DFT-r2SCAN gives an O atom (bonded to 1 In, 2 Ga and 1 Zn; 3.79 Å from the defect) at interstitial H (charge -1; as H on metal; nearest metals Zn at 1.7 Å, Ga at 1.7 Å, Zn at 2.7 Å, Ga at 3.2 Å and Ga at 3.2 Å) in amorphous-phase InGaZnO4 (remark: not checked against measurements; a learned potential made the glass; usually not the lowest form at this charge; without the cell's charged background, about 0.2 eV higher per unit of positive charge; with the core hole its sign may differ) an initial-state chemical shift of the O 1s binding energy from its mean in the defect-free film of 0.34 eV and an initial-state chemical shift of the O 1s XPS binding energy from the same atom's defect-free value of 0.06 eV.
r²SCAN on HSE06 geometries gives a P–C defect pair (P_Si–C_i) in 4H-CSi (4H host, h site of the Si sublattice, 0 charge state, spin-1/2, near-Cs symmetry) a spin population summed over all C atoms of 0.82 electrons, a spin population summed over all P atoms of 0.03 electrons and a spin population summed over all Si atoms of 0.15 electrons.
RPBE//rev-vdW-DF2 gives the bond scission of adsorbed SiCl3CH3 that gives SiCl2CH3* and Cl* on ruthenium (0001) an ETS relative to the gas-phase reactant of 1.06 eV.
ωB97M-V/SMD//B3LYP-D4 with no outer waters gives the aqueous conversion of [Hf(C2O4)(OH)2(H2O)3] (pentagonal bipyramidal, singlet, ligand bound by 2 carboxyl O) to [Hf(C2O4)(OH)2(H2O)4] (dodecahedral, singlet, ligand bound by 2 carboxyl O) (balanced by liquid water; ligand, in any protonation state: oxalate) (remark: not checked against measurements) a standard Gibbs energy difference (products − reactants) at 25 °C of 28.7 kJ mol⁻¹.
r²SCAN on r²SCAN+rVV10 geometries predicts that the reaction Si-O + H2O → Si-OH + H-O of one molecule with one Si-O bond in SiOₓ glass (x = 1.5, simulated as Si44O66) (a single 1.63 Å bond, picked for its low product energy, between the attacked Si (bound to 4 O) and the leaving O (bound to 2 Si, bond angle 153°)) (remark: the same calculation in r2SCAN+rVV10 missed its lab check on reaction energies; the glass is a bond-switching model) has an overall reaction energy from the free gas molecule and guest-free glass to the product (negative if downhill) of -0.25 eV.
B2GP-PLYP-D3(BJ)//ωB97X-D3(BJ) predicts that the gas-phase dissociative ionization e⁻ + Ru(CO)3(NCMe) → Ru(CO)3⁺ + MeCN + 2 e⁻ (NCMe: acetonitrile) (remark: not checked against measurements) has a thermodynamic energy threshold E_thr at 0 K of 9.38 eV.
r²SCAN+rVV10 gives wurtzite GaN with Sc on 50% of the cation sites ((0001) film at -1% biaxial strain, one quasi-random Ga24Sc24N48 cell) (remark: not checked against measurements) a k_t² of 18.6 %.
HISS predicts that P on O's site in alpha-Al2O3 [R-3c] (net spin 0 μB at charge +1 and 1 μB at charge 0) (remark: a lower electronic state was found; one vibration describes it poorly; such values missed their lab check) has an electron–phonon coupling strength (Huang–Rhys factor) in charge state +1, from the geometry of charge state 0 of 30, an effective harmonic phonon energy of the q = +1 potential energy curve in the +1/0 configuration coordinate diagram of 65 meV, an electron–phonon coupling strength (Huang–Rhys factor) in charge state 0, from the geometry of charge state +1 of 67, an effective harmonic phonon energy of the q = 0 potential energy curve in the +1/0 configuration coordinate diagram of 48 meV, an emission linewidth at 0 K for electron capture by the +1 charge state of 0.84 eV and an emission FWHM at 0 K for hole capture in charge state 0 of 0.56 eV.
ωB97M-V//ωB97X-D3(BJ) predicts that gaseous OsCp (name: (cyclopentadienyl)osmium) (remark: not checked against measurements; a ground state's spin is unsure) has an anion vertical detachment energy of 0.73 eV.
PBEsol on r²SCAN+rVV10 geometries predicts that a freestanding (001)-oriented tetragonal HfO2 (P42/nmc) thin film with a thickness of 6 cation layers (indices for (a, b, c) = (3.6, 3.6, 5.2) Å, 1 NH3(ads) per 25 Å² on each side) (remark: not checked against measurements; the film left that phase as it relaxed, and what it became depends on the search; sensitive to the arrangement of H) has a vacuum-level difference ΔE_vac between the two sides (absolute value) of 0.01 eV.
transition-state theory on rev-vdW-DF2//r²SCAN+rVV10 predicts that the reaction [C6H4N3]* + Mo(CO)6 → [C6H4N3]Mo(CO)5* + CO at a full inhibitor layer of benzotriazole (bound by benzotriazole + OH* → C6H4N3* + H2O; 2.1 per nm²) on a-SiO2 slab with 4.1 surface OH per nm² (1.45 nm² surface unit cell, gas-phase pressure of 10 Pa) (remark: not checked against measurements; an unconfirmed saddle; one patch of a glass that a learned potential made; the slab has a lower form; with estimated vibrations) has a log10 of the net turnover frequency in s⁻¹ at 150 °C, neglecting competing reactions of -12.9, a log10 of the net turnover frequency in s⁻¹ at 250 °C, neglecting competing reactions of -10.5 and a log10 of the net turnover frequency in s⁻¹ at 350 °C, neglecting competing reactions of -8.8.
optB88-vdW//rev-vdW-DF2 gives the reaction H2* → 2 H* on Mo(110) precovered with 1.7 (CH3)3CN per nm² (1.75 nm² cell) (remark: the same calculation in rev-vdW-DF2 missed its lab check on clean surfaces' barriers; the clean surface's cell may differ in width) a ΔΔE_TS (covered − clean, each vs. gas phase) of 0.01 eV.
HISS + one-dimensional multiphonon theory with HSE06 coupling predicts that a Be–vacancy defect pair (Be_Al–Vac_Al) in AlN (M_tot = 1 μ_B at q = +1, M_tot = 0 μ_B at q = 0, metastable state at q = +1) (remark: the same atoms are lower as another defect; may be a broken-symmetry spin state; the spin is unsure; near or past the s-wave limit, so it only shows fast capture; such values missed their lab check badly, and real capture can be far faster) has a direct multiphonon hole capture cross-section at room temperature, charge state 0 of 4e-14 cm².
binary-encounter-Bethe (BEB) theory on Hartree-Fock orbitals with an ωB97M-V threshold predicts that gaseous Te(SiH3)2 (name: bis(silyl)tellurium) (remark: not checked against measurements) has a Maxwellian-averaged ionization rate coefficient at an electron temperature of 2 eV of 7.8e-16 m³/s, a Maxwellian-averaged ionization rate coefficient at an electron temperature of 3 eV of 5.1e-15 m³/s, a Maxwellian-averaged ionization rate coefficient at an electron temperature of 5 eV of 2.8e-14 m³/s and a Maxwellian-averaged ionization rate coefficient at an electron temperature of 10 eV of 1.2e-13 m³/s.
LAK on r²SCAN geometries gives a Ga atom (neighbours O at 1.87, 1.90, 1.97, 2.02 and 2.07 Å; nearest metal Ga at 2.96 Å; 4.14 Å from the defect) at an O vacancy (charge +1; the missing O was bonded to 3 Ga; nearest metals Ga at 1.7 Å, Ga at 2.0 Å, Ga at 2.3 Å, Ga at 3.1 Å and Ga at 3.2 Å) in amorphous-phase Ga2O3 (remark: not checked against measurements; a learned potential made the glass; the isotropic part lacks core polarization; this form is never the stable one in HSE06) a ⁶⁹Ga isotropic HFC constant of 66.5 MHz, a ⁶⁹Ga hyperfine tensor eigenvalue closest to zero of 64.2 MHz, a principal ⁶⁹Ga HFCC (middle in magnitude) of 64.3 MHz and a principal ⁶⁹Ga hyperfine coupling constant of largest magnitude of 70.8 MHz.
rev-vdW-DF2//r²SCAN+rVV10 predicts that RuCp2 adsorbed on bare Si0.5Ge0.5(100), with buckled dimers (p(2×2)) (0.82 intact molecules per nm²) (remark: the same calculation in r2SCAN+rVV10 missed its lab check; partly dissociated, with a bond stretched by over 18%; one random arrangement of the alloy) has an adsorption energy E_ads (negative = exothermic) of -1.43 eV.